1. the gas-phase ligand exchange TaCl5 + Al(N(CH3)2)3 → Ta(N(CH3)2)Cl4 + Al(N(CH3)2)2Cl: transition-state theory with Eckart tunneling on r2SCAN-D4//ωB97X-D3(BJ) (remark: not checked against measurements; in ωB97M-V at 300 °C it's limited by collisions, so only an upper bound; a lower saddle may exist; overstated, as the saddle lies below the reactants; the pair may be trapped as a complex) log10 of the rate constant in cm³ molecule⁻¹ s⁻¹ (100 °C, high-pressure limit) -9.7, log10 of the rate constant in cm³ molecule⁻¹ s⁻¹ (200 °C, high-pressure limit) -9.9, log10 of the rate constant in cm³ molecule⁻¹ s⁻¹ (300 °C, high-pressure limit) -10.8, log10 of the rate constant in cm³ molecule⁻¹ s⁻¹ (400 °C, high-pressure limit) -11.5
2. gas-phase abstraction Ru(dmpd)2 + H → Ru(CH3C(CH2)CHC(CH2)CH2)(dmpd) + H2, dmpd: 2,4-dimethylpentadienyl: transition-state theory with Eckart tunneling on ωB97M-V//ωB97X-D3(BJ) (remark: not checked against measurements) log10 of the rate constant in cm³ molecule⁻¹ s⁻¹ (100 °C, high-pressure limit) -15.4, log10 of the rate constant in cm³ molecule⁻¹ s⁻¹ (200 °C, high-pressure limit) -14.4, log10 of the rate constant in cm³ molecule⁻¹ s⁻¹ (300 °C, high-pressure limit) -13.8, log10 of the rate constant in cm³ molecule⁻¹ s⁻¹ (400 °C, high-pressure limit) -13.3
3. gas-phase ligand-exchange reaction IrF<sub>6</sub> + SiH<sub>2</sub>I<sub>2</sub> → IrF<sub>5</sub>I + SiH<sub>2</sub>FI: transition-state theory with Eckart tunneling on PBE0-D3(BJ)//ωB97X-D3(BJ) (remark: not checked against measurements; in ωB97M-V at 300 °C it's limited by collisions, so only an upper bound; one step's saddle wasn't found in DFT; overstated, as the saddle lies below the reactants; strong spin-orbit coupling is left out) log10 of the rate constant in cm³ molecule⁻¹ s⁻¹ (100 °C, high-pressure limit) -10.5, log10 of the rate constant in cm³ molecule⁻¹ s⁻¹ (200 °C, high-pressure limit) -11.1, log10 of the rate constant in cm³ molecule⁻¹ s⁻¹ (300 °C, high-pressure limit) -11.5, log10 of the rate constant in cm³ molecule⁻¹ s⁻¹ (400 °C, high-pressure limit) -11.8
4. addition reaction MoO<sub>2</sub>I<sub>2</sub> + H<sub>2</sub>O → MoO(OH)<sub>2</sub>I<sub>2</sub> in the gas phase: transition-state theory with Eckart tunneling on PW6B95-D3(BJ)//ωB97X-D3(BJ) (remark: not checked against measurements; may be far slower at low pressure) log10 of the rate constant in cm³ molecule⁻¹ s⁻¹ (100 °C, high-pressure limit) -23.9, log10 of the rate constant in cm³ molecule⁻¹ s⁻¹ (200 °C, high-pressure limit) -21.9, log10 of the rate constant in cm³ molecule⁻¹ s⁻¹ (300 °C, high-pressure limit) -20.5, log10 of the rate constant in cm³ molecule⁻¹ s⁻¹ (400 °C, high-pressure limit) -19.4
5. gas-phase reaction NH3 + Si(CH3)(OSiH3)3 → CH4 + Si(NH2)(OSiH3)3, second reactant: a molecular model of a methyl; surface modeled: a low-k organosilicate: transition-state theory with Eckart tunneling on CCSD(T)//ωB97X-D3(BJ) (remark: not checked against measurements) log10 of the rate constant in cm³ molecule⁻¹ s⁻¹ (100 °C, high-pressure limit) -43.3, log10 of the rate constant in cm³ molecule⁻¹ s⁻¹ (200 °C, high-pressure limit) -37.0, log10 of the rate constant in cm³ molecule⁻¹ s⁻¹ (300 °C, high-pressure limit) -32.9, log10 of the rate constant in cm³ molecule⁻¹ s⁻¹ (400 °C, high-pressure limit) -29.9
6. the gas-phase silylation WOCl4 + SiHCl3 → WO(SiCl3)Cl3 + HCl: transition-state theory with Eckart tunneling on CCSD(T)//ωB97X-D3(BJ) (remark: not checked against measurements; its basis overbinds saddles with such heavy atoms, so the barrier is probably too low) log10 of the rate constant in cm³ molecule⁻¹ s⁻¹ (100 °C, high-pressure limit) -36.5, log10 of the rate constant in cm³ molecule⁻¹ s⁻¹ (200 °C, high-pressure limit) -32.0, log10 of the rate constant in cm³ molecule⁻¹ s⁻¹ (300 °C, high-pressure limit) -29.0, log10 of the rate constant in cm³ molecule⁻¹ s⁻¹ (400 °C, high-pressure limit) -26.9
7. gas-phase reaction Si(CH3)3(N(CH3)2) + cyclo[OSiH2OSiH2] → Si(CH3)3(OSiH2OSiH2N(CH3)2), second reactant: a molecular model of a siloxane ring of two Si; surface modeled: silica: transition-state theory with Eckart tunneling on ωB97M-V//ωB97X-D3(BJ) (remark: not checked against measurements; overstated, as the saddle lies below the reactants) log10 of the rate constant in cm³ molecule⁻¹ s⁻¹ (100 °C, high-pressure limit) -17.5, log10 of the rate constant in cm³ molecule⁻¹ s⁻¹ (200 °C, high-pressure limit) -17.3, log10 of the rate constant in cm³ molecule⁻¹ s⁻¹ (300 °C, high-pressure limit) -17.1, log10 of the rate constant in cm³ molecule⁻¹ s⁻¹ (400 °C, high-pressure limit) -16.9
8. gas-phase reaction Ru(C2H5)Cp(CO)2 + Si(OH)(OSiH3)3 → RuCp(OH)(CO)2 + Si(OSiH3)3(CH2CH3), second reactant: a molecular model of a lone silanol; surface modeled: silica: transition-state theory with Eckart tunneling on PBE0-D3(BJ)//ωB97X-D3(BJ) (remark: not checked against measurements) log10 of the rate constant in cm³ molecule⁻¹ s⁻¹ (100 °C, high-pressure limit) -50.7, log10 of the rate constant in cm³ molecule⁻¹ s⁻¹ (200 °C, high-pressure limit) -43.8, log10 of the rate constant in cm³ molecule⁻¹ s⁻¹ (300 °C, high-pressure limit) -39.3, log10 of the rate constant in cm³ molecule⁻¹ s⁻¹ (400 °C, high-pressure limit) -36.0
9. gas-phase reaction MoO2Br2 + SiF(OH)(OSiH3)2 → MoO(OSiF(OSiH3)2)(OH)Br2, second reactant: a molecular model of a silanol beside a fluoride; surface modeled: silica: transition-state theory with Eckart tunneling on PW6B95-D3(BJ)//ωB97X-D3(BJ) (remark: not checked against measurements) log10 of the rate constant in cm³ molecule⁻¹ s⁻¹ (100 °C, high-pressure limit) -24.8, log10 of the rate constant in cm³ molecule⁻¹ s⁻¹ (200 °C, high-pressure limit) -23.4, log10 of the rate constant in cm³ molecule⁻¹ s⁻¹ (300 °C, high-pressure limit) -22.4, log10 of the rate constant in cm³ molecule⁻¹ s⁻¹ (400 °C, high-pressure limit) -21.7
10. gas-phase reaction HfCpCl3 + SiH(NH2)3 → HfHCpCl2 + SiCl(NH2)3, second reactant: a molecular model of a hydride on nitride; surface modeled: silicon nitride: transition-state theory with Eckart tunneling on r2SCAN-D4//ωB97X-D3(BJ) (remark: not checked against measurements; another of the model's groups binds in the highest saddle, which may lie too low) log10 of the rate constant in cm³ molecule⁻¹ s⁻¹ (100 °C, high-pressure limit) -20.8, log10 of the rate constant in cm³ molecule⁻¹ s⁻¹ (200 °C, high-pressure limit) -19.8, log10 of the rate constant in cm³ molecule⁻¹ s⁻¹ (300 °C, high-pressure limit) -19.3, log10 of the rate constant in cm³ molecule⁻¹ s⁻¹ (400 °C, high-pressure limit) -19.0
11. gas-phase reaction Si(CH3)3(NHSi(CH3)3) + Si(OH)3(Si(OH)3) → Si(CH3)3(Si(OH)3) + Si(CH3)3(NHSi(OH)3), second reactant: a molecular model of an oxygen vacancy, which is an Si-Si bond; surface modeled: silica: transition-state theory with Eckart tunneling on ωB97M-V//ωB97X-D3(BJ) (remark: not checked against measurements) log10 of the rate constant in cm³ molecule⁻¹ s⁻¹ (100 °C, high-pressure limit) -34.2, log10 of the rate constant in cm³ molecule⁻¹ s⁻¹ (200 °C, high-pressure limit) -31.0, log10 of the rate constant in cm³ molecule⁻¹ s⁻¹ (300 °C, high-pressure limit) -28.9, log10 of the rate constant in cm³ molecule⁻¹ s⁻¹ (400 °C, high-pressure limit) -27.4
12. gas-phase ligand-exchange reaction SnCl<sub>4</sub> + Al(CH<sub>3</sub>)<sub>3</sub> → Sn(CH<sub>3</sub>)Cl<sub>3</sub> + Al(CH<sub>3</sub>)<sub>2</sub>Cl: transition-state theory with Eckart tunneling on PBE0-D3(BJ)//ωB97X-D3(BJ) (remark: not checked against measurements; overstated, as the saddle lies below the reactants) log10 of the rate constant in cm³ molecule⁻¹ s⁻¹ (100 °C, high-pressure limit) -14.0, log10 of the rate constant in cm³ molecule⁻¹ s⁻¹ (200 °C, high-pressure limit) -14.1, log10 of the rate constant in cm³ molecule⁻¹ s⁻¹ (300 °C, high-pressure limit) -14.2, log10 of the rate constant in cm³ molecule⁻¹ s⁻¹ (400 °C, high-pressure limit) -14.2
13. the gas-phase addition WOCl4 + N2H4 → W(NH2NH)(OH)Cl4: transition-state theory with Eckart tunneling on CCSD(T)//ωB97X-D3(BJ) (remark: not checked against measurements; may be far slower at low pressure; its basis overbinds saddles with such heavy atoms, so the barrier is probably too low) log10 of the rate constant in cm³ molecule⁻¹ s⁻¹ (100 °C, high-pressure limit) -20.2, log10 of the rate constant in cm³ molecule⁻¹ s⁻¹ (200 °C, high-pressure limit) -19.2, log10 of the rate constant in cm³ molecule⁻¹ s⁻¹ (300 °C, high-pressure limit) -18.5, log10 of the rate constant in cm³ molecule⁻¹ s⁻¹ (400 °C, high-pressure limit) -18.0
14. gas-phase protolysis Ir(acac)3 + HCl → Ir(acac)2Cl + Hacac, Hacac: acetylacetone (enol), acac: acetylacetonate: transition-state theory with Eckart tunneling on PW6B95-D3(BJ)//ωB97X-D3(BJ) (remark: the same calculation in ωB97M-V missed its lab check on rates) log10 of the rate constant in cm³ molecule⁻¹ s⁻¹ (100 °C, high-pressure limit) -29.0, log10 of the rate constant in cm³ molecule⁻¹ s⁻¹ (200 °C, high-pressure limit) -25.6, log10 of the rate constant in cm³ molecule⁻¹ s⁻¹ (300 °C, high-pressure limit) -23.3, log10 of the rate constant in cm³ molecule⁻¹ s⁻¹ (400 °C, high-pressure limit) -21.7
15. the gas-phase ligand exchange SnCl4 + SiH2Cl2 → SnHCl3 + SiHCl3: transition-state theory with Eckart tunneling on CCSD(T)//ωB97X-D3(BJ) (remark: not checked against measurements; its basis overbinds saddles with such heavy atoms, so the barrier is probably too low) log10 of the rate constant in cm³ molecule⁻¹ s⁻¹ (100 °C, high-pressure limit) -34.1, log10 of the rate constant in cm³ molecule⁻¹ s⁻¹ (200 °C, high-pressure limit) -30.0, log10 of the rate constant in cm³ molecule⁻¹ s⁻¹ (300 °C, high-pressure limit) -27.4, log10 of the rate constant in cm³ molecule⁻¹ s⁻¹ (400 °C, high-pressure limit) -25.5
16. the gas-phase reaction C6H5NH2 + cyclo[NHSiH2NHSiH2] → C6H5NHSiH2NHSiH2NH2, second reactant: a molecular model of a silazane ring of two Si; surface modeled: silicon nitride: transition-state theory with Eckart tunneling on PBE0-D3(BJ)//ωB97X-D3(BJ) (remark: not checked against measurements; a structure keeps a stray imaginary mode) log10 of the rate constant in cm³ molecule⁻¹ s⁻¹ (100 °C, high-pressure limit) -23.0, log10 of the rate constant in cm³ molecule⁻¹ s⁻¹ (200 °C, high-pressure limit) -21.4, log10 of the rate constant in cm³ molecule⁻¹ s⁻¹ (300 °C, high-pressure limit) -20.4, log10 of the rate constant in cm³ molecule⁻¹ s⁻¹ (400 °C, high-pressure limit) -19.7